1. fcc Cu(100) with 7.8 Ti atoms per nm², deposited at random and annealed, mean of 2 samples, 102 Å² surface cell: DFT (r2SCAN) (remark: the added atoms have clustered) mean Cu-Ti bond length between added atoms and the substrate 2.68 Å